{"formula": "V_O with added N near the a-Al2O3/a-InGaZnO4 interface", "case": "6.4 Å into the amorphous InGaZnO4 from interface 1", "xc": "hybrid DFT (HSE06)", "remark": "one site in one model; a metastable level; the glass itself may hold the carrier; includes a wider rearrangement of the stack; its depth differs with its charge; this method missed its lab check", "thermodynamic charge-state transition energy (+2/+1) measured from the valence band top of amorphous InGaZnO4 [eV]": 2.58}
{"formula": "O vacancy near the amorphous SiO2/amorphous InGaZnO4 interface", "case": "1.2 Å into the amorphous InGaZnO4 from interface 2, at a site bonded to 3 In", "xc": "HISS", "remark": "one site in one model; a metastable level in HSE06; the glass itself may hold the carrier; not converged with the cell's size; an unsure charge correction; the same calculation in HSE06 missed its lab check", "thermodynamic charge-state transition energy (-1/-2) measured from the valence band top of amorphous InGaZnO4 [eV]": 3.24}
{"formula": "an O vacancy with 2 Y in place of 2 Hf beside it near the interface of amorphous HfO2 on amorphous InGaZnO4", "case": "0.0 Å into the amorphous HfO2 from interface 1", "xc": "DFT (r2SCAN)", "remark": "one site in one model; one charge is only metastable; includes a wider rearrangement of the stack; the same calculation in HSE06 missed its lab check", "thermodynamic charge-state transition energy (-1/-2) measured from the valence band top of amorphous InGaZnO4 [eV]": 1.76}